Compound & Space group & Case & Method & Remark & Result \\
\hline
Na2InI3 & Immm & - & DFT (PBEsol) & doubtful: it relaxed to a cell whose proportions differ from the given one's by over 8% & calculated band gap 2.12 eV \\
Rb2TeSOF4 & Cm & - & SevenNet-l3i5+D3(BJ) (machine-learned potential) & - & volume 19.6 Å³ per atom \\
AlNbO4 (aluminium niobate) & P2/c & +2% equibiaxial strain in (100), other strain components zero & r2SCAN meta-GGA & - & mean distance to the nearest neighbour 1.911 Å; shortest distance from O to its first shell of neighbours 1.905 Å; longest distance from O to its first shell of neighbours 2.178 Å \\
Ti2TaN3 & I4/mmm & - & DFT-LDA & - & volume 9.5 Å³ per atom \\
ZrNbCN & P4/mmm & - & DFT-LDA & - & volume 11.2 Å³ per atom \\
Ca2HgZnS4 & R3m & - & PET-MAD-S 1.6 (machine-learned potential) & - & energy of formation -1.32 eV per atom \\
GaAlB2N4 & R3m & (0001) plane strained biaxially by -1% & DFT (PBEsol) & - & energy relative to the unstrained cell 3.228 meV/atom; mean in-plane stress, positive in tension -5.782 GPa \\
γ′-Ni3Al & Pm-3m & +3.6% biaxial strain in the (110) plane, other dimensions held & r2SCAN meta-GGA & - & mean distance to the nearest neighbour 2.493 Å; shortest distance from Ni to its first shell of neighbours 2.493 Å; longest distance from Ni to its first shell of neighbours 2.583 Å \\
K3Ag3As2 & R-3m & - & r2SCAN+D3(BJ) & - & lowest optical phonon at the zone centre (negative if imaginary) 64.99 cm⁻¹; mean electronic relative permittivity 7.494; long-wavelength refractive index (mean over directions) 2.737 \\
ZrCu2Ga & Fm-3m & - & RPA@r2SCAN & - & energy of formation -0.34 eV per atom \\
Al5GaTe6 & Cm & - & r2SCAN+D3(BJ) & - & density 4.284 g/cm³; mean distance to the nearest neighbour 2.589 Å; lattice constant a 17.92 Å; lattice constant b 4.092 Å; lattice constant c 10.67 Å; β of the conventional cell 106.1 ° \\
Sr2Mg2HfScPt4 & C222 & - & DFT (PBEsol) & - & bulk modulus 87 GPa \\
ZnMoN2 & P63/mmc & - & PBEsol+U & - & volume 9.2 Å³ per atom \\
CsTaO3 (caesium tantalate) & Cmmm & - & DFT (PBEsol) & - & mean electron mass 0.46 electron masses \\
Ir2AsPO8 & Imm2 & - & HSE06 hybrid DFT & - & calculated band gap 1.21 eV \\
MnGeO3 (manganese metagermanate) & Pmma & - & r2SCAN+rVV10 & not the ground state; doubtful: two programs disagree under rVV10 & lattice constant a 8.210 Å; lattice constant c 4.828 Å \\